Simulation summary

tetragonal Cu4UO5 in I4/m, no. 87 | r2SCAN+U | ρ_calc 8.72 g/cm³ | energy relative to the most stable decomposition products 237 meV atom⁻¹ | DOS at the Fermi level 0.12 per eV per atom
rhombohedral La2Ir3Ge in R-3m, no. 166 | PBE | ρ_calc 13.22 g/cm³ | energy relative to the most stable decomposition products 45 meV atom⁻¹ | cohesive energy (E_coh) 6.42 eV atom⁻¹ | DOS at the Fermi level 0.64 per eV per atom
cubic BaBePb3 in Pm-3m, no. 221 | r2SCAN | ρ_calc 8.60 g/cm³ | energy relative to the most stable decomposition products 331 meV atom⁻¹ | cohesive energy (E_coh) 2.93 eV atom⁻¹ | DOS at the Fermi level 0.49 per eV per atom
orthorhombic LiBBr4 in Cmcm, no. 63 | rev-vdW-DF2 | ρ_calc 3.79 g/cm³ | energy relative to the most stable decomposition products 59 meV atom⁻¹